First-principles data

optB88-vdW//rev-vdW-DF2 gives the reaction CH3CH* + O* → CH2CH* + OH* on Mo(111) (remark: the same calculation in rev-vdW-DF2 missed its lab check) an E_a relative to separately adsorbed reactants of 1.02 eV.
RPBE//rev-vdW-DF2 gives the reaction TiI4* + AlH2* → AlH2I* + TiI3* on Al-terminated Al3Ti(110) an E_a relative to separately adsorbed reactants of 0.33 eV.
rev-vdW-DF2 predicts that the reaction Ru(cymene)* + O* → Ru* + cyclo[C(CH(CH3)2)CH(O)CHC(CH3)CHCH]* on Ru(0001) (cymene: p-cymene) (remark: this method missed its lab check; the saddle is only one stage's, and another may be higher; DFT didn't follow the whole path) has an E_a relative to separately adsorbed reactants of 2.10 eV.
rev-vdW-DF2 predicts that the elementary step CoCl₂(ads) + Si(ads) → CoCl(ads) + SiCl(ads) on the Si-terminated (111) surface of CoSi₂ (remark: this method missed its lab check) has an E_a relative to separately adsorbed reactants of 0.51 eV.
r2SCAN+rVV10//rev-vdW-DF2 predicts that the bimolecular surface step on Al/Ni-terminated NiAl(110) that takes Ni(tmeda)Cl₂* + Al(C₂H₅)₂* to Ni(tmeda)Cl* + Al(C₂H₅)₂Cl* (tmeda: tetramethylethylenediamine) (remark: the same calculation in rev-vdW-DF2 missed its lab check; further bonds break past the saddle) has an E_a relative to separately adsorbed reactants of 0.28 eV.
rev-vdW-DF2 predicts that *IrCl(CO)₃ + *AlI₂ → *Ir(CO)₃ + *AlClI₂ on the mixed Al/Ir-terminated IrAl(110) surface (remark: this method missed its lab check; only an estimate, as no saddle converged; the top lies below the separated reactants or products) has an E_a relative to separately adsorbed reactants of -0.14 eV.
rev-vdW-DF2 gives the reaction SiI* + H* → HI* + Si* on Ni-terminated δ-Ni2Si(100) (axes b < a < c) (remark: this method missed its lab check; a bond is so stretched that an adsorbate may be little more than its pieces; a lower path, on which other bonds change too, may exist) an E_a relative to separately adsorbed reactants of 1.25 eV.
r2SCAN+rVV10//rev-vdW-DF2 predicts that the reaction Ti(CH3CH(CH3)O)2* + H* → Ti(CH3CH(CH3)O)* + CH3CH(CH3)OH* on Al-terminated γ-TiAl(110) (remark: the same calculation in rev-vdW-DF2 missed its lab check; the energy of spin polarization is rev-vdW-DF2's; the saddle is only one stage's, and another may be higher; DFT didn't follow the whole path; the slab's lower magnetic state isn't used) has an E_a relative to separately adsorbed reactants of 2.59 eV.